Calculated properties

When an O vacancy with added NH near the interface of SiO2 on the polar faces of 4H-SiC (in a-SiO$_{2}$ 0.7 Å from interface 2, the C-face 4H-SiC(000-1)/a-SiO$_{2}$ interface) is calculated with HISS (remark: one site in one model; one charge is only metastable; the passivant doesn't stay bonded at the defect; the same calculation in HSE06 missed its lab check), the thermodynamic charge-state transition energy (+2/+1) measured from the valence band top of 4H-SiC is -1.15 eV.